According to DFT (PBEsol), the (100) facet of FeNiTi4 in Cmmm (8.4-Å-thick slab) has a work function of 4.02 eV.
According to r2SCAN+D3(BJ), neutral Nb_Bi in Ba2BiNbO6 in I4/m (40-site supercell, all Δμ = 0 relative to the elemental phases) has a formation energy of -2.78 eV.
At the GAM level, Cd_In in InPtRh2 in P4/mmm (sublattice concentration 1/8) shows a density of states within about 0.4 eV of the Fermi level of 0.985 states/eV per atom.
At the WC level, the (110) facet of NiRu2Sc3 in P4/mmm (6.7-Å-thick slab) (remark: doubtful: it includes the strain energy of another functional's geometry) shows a surface energy of 2.16 J/m².